DFT results

scandium gallium aluminum oxide ScGa2AlO6 (space group R3) by SevenNet-0 (machine-learned potential) => lowest optical phonon at the zone centre (negative if imaginary) 155.1 cm⁻¹
In2AlAs2Sb (space group P3m1), -0.8% biaxial strain in the (0001) plane by DFT-PBEsol => lowest optical phonon at the zone centre (negative if imaginary) 30.37 cm⁻¹